First-principles data

a-HfSiO4–crystalline Mo interface, with 7 interfacial O atoms per nm²; r2SCAN meta-GGA (remark: a learned potential made the glass); Φ_m,vac (separated metal slab): 5.278 eV; rigid work of separation: 1.139 J/m2
a-HfO2–crystalline V3ZrN4 interface, with 7 interfacial O atoms per nm²; r2SCAN meta-GGA (remark: a learned potential made the glass); Φ_m,vac (separated metal slab): 5.529 eV
a-ZrO2–crystalline ReW interface, with 4.5 interfacial O atoms per nm²; r2SCAN meta-GGA (remark: a learned potential made the glass); Φ_m,vac (separated metal slab): 5.400 eV; rigid work of separation: 2.685 J/m2
a-Al2O3–crystalline Ti3ZrN4 interface; r2SCAN meta-GGA (remark: a learned potential made the glass); Φ_m,vac (separated metal slab): 2.520 eV; rigid work of separation: 1.245 J/m2
crystalline V3YN4 on amorphous Al2O3 with 7 O/nm² between them; r2SCAN meta-GGA (remark: a learned potential made the glass); Φ_m,vac (separated metal slab): 4.260 eV
largely disordered NiTa on amorphous ZrO2 with 2 O/nm² between them; r2SCAN meta-GGA (remark: a learned potential made the glass); Φ_m,vac (separated metal slab): 4.244 eV; rigid work of separation: 3.700 J/m2
Ni on amorphous HfSiO4; r2SCAN meta-GGA (remark: a learned potential made the glass); Φ_m,vac (separated metal slab): 4.388 eV; rigid work of separation: 1.091 J/m2
a-Al2O3–largely disordered VY interface, with 4.5 interfacial O atoms per nm²; r2SCAN meta-GGA (remark: a learned potential made the glass); Φ_m,vac (separated metal slab): 3.007 eV
crystalline TiZrC2 on amorphous HfSiO4 with 4.5 O/nm² between them; r2SCAN meta-GGA (remark: a learned potential made the glass); Φ_m,vac (separated metal slab): 4.560 eV
largely disordered Cd3Hf on amorphous ZrO2 with 4.5 O/nm² between them; r2SCAN meta-GGA (remark: a learned potential made the glass); Φ_m,vac (separated metal slab): 4.874 eV
a-Al2O3–crystalline AlMg interface; r2SCAN meta-GGA (remark: a learned potential made the glass); Φ_m,vac (separated metal slab): 3.662 eV; rigid work of separation: 1.686 J/m2
a-HfO2–crystalline CuZn interface, with 7 interfacial O atoms per nm²; r2SCAN meta-GGA (remark: a learned potential made the glass); Φ_m,vac (separated metal slab): 5.306 eV; rigid work of separation: 3.653 J/m2
a-ZrO2–Cd3W interface; r2SCAN meta-GGA (remark: a learned potential made the glass); Φ_m,vac (separated metal slab): 3.837 eV; rigid work of separation: 0.609 J/m2
a-HfO2–largely disordered La interface, with 7 interfacial O atoms per nm²; r2SCAN meta-GGA (remark: a learned potential made the glass); Φ_m,vac (separated metal slab): 2.793 eV
a-ZrO2–Ba3Pt interface; r2SCAN meta-GGA (remark: a learned potential made the glass); Φ_m,vac (separated metal slab): 2.341 eV
Co3Cd on amorphous HfO2; r2SCAN meta-GGA (remark: a learned potential made the glass); Φ_m,vac (separated metal slab): 3.982 eV; rigid work of separation: 0.714 J/m2
a-Al2O3–crystalline Mo3Pb interface, with 2 interfacial O atoms per nm²; r2SCAN meta-GGA (remark: a learned potential made the glass); Φ_m,vac (separated metal slab): 4.423 eV; rigid work of separation: 1.506 J/m2
a-ZrO2–crystalline Mo interface; r2SCAN meta-GGA (remark: a learned potential made the glass); Φ_m,vac (separated metal slab): 4.639 eV; rigid work of separation: 2.387 J/m2
a-Al2O3–crystalline Ru3Ta interface, with 2 interfacial O atoms per nm²; r2SCAN meta-GGA (remark: a learned potential made the glass); Φ_m,vac (separated metal slab): 4.974 eV; rigid work of separation: 2.113 J/m2
CaRu on amorphous HfO2; r2SCAN meta-GGA (remark: a learned potential made the glass); Φ_m,vac (separated metal slab): 2.786 eV; rigid work of separation: 2.548 J/m2
a-Al2O3–crystalline VC interface; r2SCAN meta-GGA (remark: a learned potential made the glass); Φ_m,vac (separated metal slab): 4.307 eV; rigid work of separation: 0.900 J/m2
crystalline Mo3TaN4 on amorphous ZrO2 with 2 O/nm² between them; r2SCAN meta-GGA (remark: a learned potential made the glass); Φ_m,vac (separated metal slab): 4.887 eV; rigid work of separation: 3.719 J/m2
a-HfSiO4–crystalline Nb3TiN4 interface; r2SCAN meta-GGA (remark: a learned potential made the glass); Φ_m,vac (separated metal slab): 2.835 eV; rigid work of separation: 1.400 J/m2
a-Al2O3–crystalline TiZrN2 interface, with 4.5 interfacial O atoms per nm²; r2SCAN meta-GGA (remark: a learned potential made the glass); Φ_m,vac (separated metal slab): 5.380 eV
crystalline RuZn on amorphous ZrO2 with 2 O/nm² between them; r2SCAN meta-GGA (remark: a learned potential made the glass); Φ_m,vac (separated metal slab): 5.236 eV; rigid work of separation: 1.670 J/m2
a-Al2O3–crystalline Ti3WN4 interface, with 4.5 interfacial O atoms per nm²; r2SCAN meta-GGA (remark: a learned potential made the glass); Φ_m,vac (separated metal slab): 5.992 eV
a-HfO2–largely disordered PbTa interface, with 2 interfacial O atoms per nm²; r2SCAN meta-GGA (remark: a learned potential made the glass); Φ_m,vac (separated metal slab): 4.498 eV; rigid work of separation: 1.934 J/m2
a-Al2O3–HfPd interface; r2SCAN meta-GGA (remark: a learned potential made the glass); Φ_m,vac (separated metal slab): 3.697 eV; rigid work of separation: 2.499 J/m2
a-Al2O3–crystalline MoTa interface, with 7 interfacial O atoms per nm²; r2SCAN meta-GGA (remark: a learned potential made the glass); Φ_m,vac (separated metal slab): 4.955 eV; rigid work of separation: 1.495 J/m2
a-ZrO2–largely disordered AgHf interface, with 4.5 interfacial O atoms per nm²; r2SCAN meta-GGA (remark: a learned potential made the glass); Φ_m,vac (separated metal slab): 4.206 eV
a-HfO2–La3Ru interface; r2SCAN meta-GGA (remark: a learned potential made the glass); Φ_m,vac (separated metal slab): 2.633 eV
a-ZrO2–Ta3Mg interface; r2SCAN meta-GGA (remark: a learned potential made the glass); Φ_m,vac (separated metal slab): 3.569 eV; rigid work of separation: 2.536 J/m2